Computed values

formula	space group	system	theory	calculated band-gap energy [eV]
Ba2Zr7O16	R-3, No. 148	-	DD-r2SCANH with spin-orbit coupling	6.21
Y2Zr5O13	P1, No. 1	spin-paired calculation	HSE06	5.59
GaSbS4	P2/m, No. 10	-	HSE06	0.81
tetragonal tungsten bronze Sr3Nb5O15	-	-	HSE06	0.00